DFT results

At the r2SCAN + spin-orbit coupling level, holes in PtGeO$_{4}$ [C2/m] shows a thermoelectric power at 600 K and a carrier density of 1e+18 cm⁻³ of 809 uV/K, a thermoelectric power at 600 K and a carrier density of 1e+19 cm⁻³ of 610 uV/K, a thermoelectric power at 600 K and a carrier density of 1e+20 cm⁻³ of 413 uV/K and a thermoelectric power at 600 K and a carrier density of 1e+21 cm⁻³ of 220 uV/K.
According to HSE06 + spin-orbit coupling, electrons in PbSe$_{3}$ [P2$_{1}$/m] has a thermoelectric power at 600 K and a carrier density of 1e+18 cm⁻³ of -57 uV/K, a thermoelectric power at 600 K and a carrier density of 1e+19 cm⁻³ of -299 uV/K, a thermoelectric power at 600 K and a carrier density of 1e+20 cm⁻³ of -156 uV/K and a thermoelectric power at 600 K and a carrier density of 1e+21 cm⁻³ of -76 uV/K.
According to HSE06 + spin-orbit coupling, holes in Ge$_{5}$SeS$_{4}$ [C2/m] has a thermoelectric power at 600 K and a carrier density of 1e+18 cm⁻³ of 132 uV/K, a thermoelectric power at 600 K and a carrier density of 1e+19 cm⁻³ of 162 uV/K and a thermoelectric power at 600 K and a carrier density of 1e+20 cm⁻³ of 72 uV/K.
According to HSE06 + spin-orbit coupling, holes in Ca$_{2}$LaTaN$_{4}$ [Pmn2$_{1}$] has a thermoelectric power at 600 K and a carrier density of 1e+18 cm⁻³ of 726 uV/K, a thermoelectric power at 600 K and a carrier density of 1e+19 cm⁻³ of 527 uV/K, a thermoelectric power at 600 K and a carrier density of 1e+20 cm⁻³ of 331 uV/K and a thermoelectric power at 600 K and a carrier density of 1e+21 cm⁻³ of 152 uV/K.
According to r2SCAN + spin-orbit coupling, electrons in Sr2IrNbO6 [C2/m] has a thermoelectric power at 600 K and a carrier density of 1e+18 cm⁻³ of -676 uV/K, a thermoelectric power at 600 K and a carrier density of 1e+19 cm⁻³ of -478 uV/K, a thermoelectric power at 600 K and a carrier density of 1e+20 cm⁻³ of -281 uV/K and a thermoelectric power at 600 K and a carrier density of 1e+21 cm⁻³ of -100 uV/K.
At the HSE06 + spin-orbit coupling level, electrons in Ba$_{2}$ScGaO$_{5}$ [Imma] shows a thermoelectric power at 600 K and a carrier density of 1e+18 cm⁻³ of -517 uV/K, a thermoelectric power at 600 K and a carrier density of 1e+19 cm⁻³ of -321 uV/K, a thermoelectric power at 600 K and a carrier density of 1e+20 cm⁻³ of -143 uV/K and a thermoelectric power at 600 K and a carrier density of 1e+21 cm⁻³ of -39 uV/K.
According to r2SCAN + spin-orbit coupling, holes in Sr2ZnAs2 [Cmc21] (remark: The undoped crystal's own electrons and holes change the coefficient by 10 μV/K or more up to 10¹⁸ per cm³ at 900 K, and the second set's often at heavier doping and lower temperature too. Those values hang on the gap, and on giving electrons and holes the same relaxation time. r2SCAN usually makes a gap too narrow. HSE06 gives these bands a gap of 1.12 eV) has a thermoelectric power at 600 K and a carrier density of 1e+18 cm⁻³ of 521 uV/K, a thermoelectric power at 600 K and a carrier density of 1e+19 cm⁻³ of 328 uV/K, a thermoelectric power at 600 K and a carrier density of 1e+20 cm⁻³ of 164 uV/K and a thermoelectric power at 600 K and a carrier density of 1e+21 cm⁻³ of 67 uV/K.
At the HSE06 + spin-orbit coupling level, electrons in palladium dibromide (PdBr$_{2}$) [C2/c] shows a thermoelectric power at 600 K and a carrier density of 1e+18 cm⁻³ of -639 uV/K, a thermoelectric power at 600 K and a carrier density of 1e+19 cm⁻³ of -442 uV/K, a thermoelectric power at 600 K and a carrier density of 1e+20 cm⁻³ of -252 uV/K and a thermoelectric power at 600 K and a carrier density of 1e+21 cm⁻³ of -107 uV/K.